AgPrCl4 (space group P3), temperature: 300 by PET-OMat, anharmonic (SCPH), on a structure that the potential relaxed and DFT didn't -> lowest static phonon frequency in the supercell at room temperature (SCPH, machine-learned potential) -20 1/cm, static ω of the softest cell-doubling phonon (T = 300 K, SCPH, ML potential) -20 1/cm, static frequency of the lowest Γ-point optical phonon, if polar, at room temperature from SCPH with a machine-learned potential -17 1/cm, lattice anharmonicity σ for thermal plus zero-point displacements at room temperature by SCPH with a machine-learning force field 0.42, anharmonicity measure σ^A at room temperature without zero-point motion (SCPH, machine-learned potential) 0.43
tetragonal NaAu4Al4 (space group I422, no. 97), temperature: 300 by PET-OMAD, anharmonic (SCPH), on a structure that the potential relaxed and DFT didn't -> lowest static phonon frequency in the supercell at room temperature (SCPH, machine-learned potential) 22 1/cm, static ω of the softest cell-doubling phonon (T = 300 K, SCPH, ML potential) 22 1/cm, lattice anharmonicity σ for thermal plus zero-point displacements at room temperature by SCPH with a machine-learning force field 0.25, MLIP-based SCPH lattice vibrational free energy at room temperature -33.7 meV per atom, temperature above which the structure is dynamically stable by SCPH with a machine-learning interatomic potential 0.0 K, anharmonicity measure σ^A at room temperature without zero-point motion (SCPH, machine-learned potential) 0.25